{"compound": "Ta4WRu", "space_group": "P4/mmm", "system": "(110) surface, 9.0 Å film", "method": "PET-OMat-S (machine-learned potential)", "surface energy [J/m²]": 2.57}
{"compound": "CaPd4Ga2Al(10-10) surface", "space_group": "R-3m, rhombohedral", "system": "film thickness 6.2 Å", "method": "PET-MAD-S 1.6 (machine-learned potential)", "surface energy [J/m²]": 1.35}
{"compound": "Ca3Zn2Ge4(010) surface", "space_group": "C2/m, monoclinic", "system": "film thickness 8.4 Å", "method": "r²SCAN", "surface energy [J/m²]": 0.86}
{"compound": "Pt3Ag2(0001) surface", "space_group": "R-3m, rhombohedral", "system": "film thickness 11.7 Å", "method": "HSE06", "remark": "doubtful: it includes the strain energy of another functional's geometry", "surface energy [J/m²]": 1.02}
{"compound": "SrHg2In2", "space_group": "I4/mmm", "system": "(100) surface, 6.9 Å film", "method": "PBEsol", "surface energy [J/m²]": 0.71}
{"compound": "Ni2AuSn2Sb2(0001) surface", "space_group": "R-3m, rhombohedral", "system": "film thickness 8.8 Å", "method": "PBEsol", "surface energy [J/m²]": 0.66}
{"compound": "Ti2W2CN(100) surface", "space_group": "I-4m2, tetragonal", "system": "film thickness 4.2 Å", "method": "PBEsol", "surface energy [J/m²]": 2.29}
{"compound": "V5Al2(001) surface", "space_group": "C2/m, monoclinic", "system": "film thickness 13.2 Å", "method": "PBEsol", "surface energy [J/m²]": 2.66}